Calculated properties

Crystal & Symmetry & Case & Theory & Remark & Result \\
\hline
delta-Cr & - & Nb$_\text{Cr}$ defect (14-fold site), 1-in-32 replacement & hybrid DFT (HSE06) & - & density of states N(E) averaged over approximately E$_F$ ± 0.4 eV 0.420 states/eV per atom \\
In$_4$N$_2$AsSb & Pmm2 & neutral V$_\text{As}$ defect, calculated in a cell of 32 atoms & PBEsol+D3 & - & density of states N(E) averaged over approximately E$_F$ ± 0.4 eV 0.191 states/eV per atom \\
alpha-Ti & P6$_3$/mmc & Sr$_\text{Ti}$ defect, 5.56% Sr substitution & hybrid DFT (HSE06) & - & density of states N(E) averaged over approximately E$_F$ ± 0.4 eV 0.730 states/eV per atom \\
Pd$_3$NiSi$_4$ & Pm & neutral V$_\text{Pd}$ defect (site 2 of 3), calculated in a cell of 32 atoms & DFT (PBEsol) & - & density of states N(E) averaged over approximately E$_F$ ± 0.4 eV 0.290 states/eV per atom \\
La$_5$Co$_2$Ge & Fmmm & neutral V$_\text{Ge}$ defect, calculated in a cell of 32 atoms & r2SCAN+rVV10 & - & density of states N(E) averaged over approximately E$_F$ ± 0.4 eV 0.892 states/eV per atom \\
Sc$_5$Si$_6$ & P2/m & Ti$_\text{Sc}$ defect (site 2 of 3), 1-in-20 replacement & DFT (r2SCAN) & - & density of states N(E) averaged over approximately E$_F$ ± 0.4 eV 0.412 states/eV per atom \\
CrO$_2$ & Pnma & S$_\text{O}$ defect (site 2 of 2), 6.25% S substitution & DFT (LDA) & - & density of states N(E) averaged over approximately E$_F$ ± 0.4 eV 0.403 states/eV per atom; spin polarization near E$_F$ 97.32 %; total magnetization of the cell 16 μB; largest single-site spin moment (m$_{max}$) 2.094 μB \\
Sc$_3$Rh$_4$Ga & R$\bar{3}$m & Pt$_\text{Rh}$ defect (8-fold site), 1-in-16 replacement & MS1 & - & density of states N(E) averaged over approximately E$_F$ ± 0.4 eV 0.367 states/eV per atom \\
HfPd$_9$Sn$_2$ & P4/mmm & Zn$_\text{Sn}$ defect, 1-in-4 replacement & vdW-DF2 & - & density of states N(E) averaged over approximately E$_F$ ± 0.4 eV 0.430 states/eV per atom \\
Nb$_4$Mo$_5$ & P$\bar{3}$m1 & neutral V$_\text{Mo}$ defect (next to 8 Nb), calculated in a cell of 36 atoms & SCAN+rVV10 & - & density of states N(E) averaged over approximately E$_F$ ± 0.4 eV 0.599 states/eV per atom \\
Pd2Al & Pnma & - & r2SCAN-L & - & density of states N(E) averaged over approximately E$_F$ ± 0.4 eV 0.358 states/eV per atom \\
Sc$_4$InN$_3$ & P6$_3$/mmc & neutral V$_\text{N}$ defect (site 2 of 2), calculated in a cell of 48 atoms & hybrid DFT (HSE06) & - & density of states N(E) averaged over approximately E$_F$ ± 0.4 eV 0.246 states/eV per atom \\
Hg2CuTi-type Mn$_2$CoGe & - & Pb$_\text{Ge}$ defect, 1-in-8 replacement & DFT (PBEsol) & doubtful: the average over energy may be far from the value at the Fermi level itself, and can even change the other way & density of states N(E) averaged over approximately E$_F$ ± 0.4 eV 0.775 states/eV per atom; spin polarization near E$_F$ 59.74 % \\
trigonal HfSnTe4 & P3m1 & Pb substituting for Sn (Pb_Sn), 1 in 4 & HSE06+D3(BJ) & - & density of states N(E) averaged over approximately E$_F$ ± 0.4 eV 0.224 states/eV per atom \\
ordered Ta$_2$NbMo$_{0.5}$W$_{0.5}$Co$_2$ & Amm2 & - & r2SCAN+rVV10 & - & density of states N(E) averaged over approximately E$_F$ ± 0.4 eV 0.860 states/eV per atom; energy of mixing ΔE$_{mix}$ (reference states: Ta$_2$NbMoCo$_2$ and Ta$_2$NbWCo$_2$, both in space group Fmm2) -0.298 meV/atom \\
HfMoSb & I4/mmm & - & rev-vdW-DF2 & - & density of states N(E) averaged over approximately E$_F$ ± 0.4 eV 0.369 states/eV per atom \\
ScZrSi & P31m & - & r2SCAN-L & - & density of states N(E) averaged over approximately E$_F$ ± 0.4 eV 1.059 states/eV per atom \\
NbW$_3$S$_3$Se$_5$ & P3m1 & Cl$_\text{S}$ defect (site 1 of 3), 1-in-9 replacement & rVV10 & - & density of states N(E) averaged over approximately E$_F$ ± 0.4 eV 0.341 states/eV per atom \\
SrLaTi$_2$O$_6$ & Pmn2$_1$ & C$_\text{O}$ defect (site 3 of 4), 1-in-24 replacement & HISS & - & density of states N(E) averaged over approximately E$_F$ ± 0.4 eV 0.167 states/eV per atom \\
Sc$_3$GaO & P6$_3$/mmc & Sn$_\text{Ga}$ defect, 1-in-6 replacement & r2SCAN+SOC & - & density of states N(E) averaged over approximately E$_F$ ± 0.4 eV 0.778 states/eV per atom \\
InBi$_4$Se$_7$ & P$\bar{3}$m1 & neutral V$_\text{Bi}$ defect (site 2 of 2), calculated in a cell of 36 atoms & rVV10 & doubtful: the average over energy may be far from the value at the Fermi level itself, and can even change the other way & density of states N(E) averaged over approximately E$_F$ ± 0.4 eV 0.497 states/eV per atom \\
Nb$_2$AlC MAX phase & P6$_3$/mmc & Au$_\text{Nb}$ defect, 1-in-16 replacement & BLYP & - & density of states N(E) averaged over approximately E$_F$ ± 0.4 eV 0.402 states/eV per atom \\
V$_{14}$MoIr & P4/mmm & neutral Vac$_\text{V}$ defect (site 2 of 5), calculated in a cell of 32 atoms & hybrid DFT (HSE06) & - & density of states N(E) averaged over approximately E$_F$ ± 0.4 eV 0.936 states/eV per atom \\
Mg$_{14}$MnGa & P$\bar{6}$m2 & neutral N$_\text{i}$ defect, calculated in a cell of 48 atoms & TASK & - & density of states N(E) averaged over approximately E$_F$ ± 0.4 eV 0.321 states/eV per atom; spin polarization near E$_F$ -12.11 %; largest single-site spin moment (m$_{max}$) 4.382 μB \\